Simulation summary

Formula & Symmetry & System & Method & Result \\
\hline
alpha-HAlO$_{2}$ & - & - & HSE06@PBE & theoretical band gap 7.85 eV \\
CSi$_{3}$ & C2/m & - & PET-MAD-S 1.6 (machine-learned potential) & volume 15.5 Å³/atom \\
Si$_{3}$Ge$_{5}$ & P$\bar{4}$3m & - & r²SCAN & theoretical band gap 0.64 eV \\
TiMo(100) surface & Cmmm & 6.3 Å thick film & LDA & density of states within about 0.2 eV of the Fermi level 1.551 states/eV per atom \\
NiFe(11$\bar{2}$0) surface & P$\bar{6}$m2 & 4.9 Å thick film & EAM (force field) & surface energy 1.82 J/m2 \\
L12 Pt$_{3}$Mn(111) surface & - & 4.5 Å thick film & r²SCAN & largest spin moment on one atom 4.265 μB \\
Ga$_{3}$Al$_{3}$AsP$_{5}$ & Cm & - & SevenNet-l3i5 (machine-learned potential) & bulk modulus 77 GPa \\
ZrAs2 & Pnma & P substituting for As (7-fold site), 1 in 16 & GGA-PBE & density of states within about 0.4 eV of the Fermi level 0.190 states/eV per atom \\